First-principles data

Formula & Case & Theory & Remark & Segregation energy from a substitutional site in bulk Cu (negative if bound) (most stable site) [eV] \\
\hline
La at the Σ5 (310)[001] symmetric tilt grain boundary in fcc Cu & one solute atom per 0.81 nm² & PBEsol & the same calculation in r2SCAN missed its lab check & -2.62 \\